Simulation summary

the reaction Mo(CH2CHCH2)Cp(CO)2(g) + 4 HCHO(g) → Mo(s) + 4 C2H2(g) + 6 CO(g) + 5 H2(g) by CCSD(T) with measured sublimation enthalpies → ΔH_298K for the reaction 8.56 eV
the reaction Ru(CH2CHCHCH2)(CO)3(g) + 11 H2O(g) → Ru(s) + 7 CO2(g) + 14 H2(g) by ωB97M-V with measured sublimation enthalpies (remark: this method missed its lab check) → ΔH_298K for the reaction 2.90 eV
reaction Ir(C2H4)2Cp(g) + 20 N2O(g) → Ir(s) + 9 CO2(g) + 9/2 H2(g) + 20 N2(g) + 2 H2O(g) by CCSD(T) with measured sublimation enthalpies → ΔH_298K for the reaction -61.63 eV
the reaction 1/2 [RhCl3]2(g) + 3/2 H2(g) → Rh(s) + 3 HCl(g) by ωB97M-V with measured sublimation enthalpies (remark: this method missed its lab check) → ΔH_298K for the reaction -2.60 eV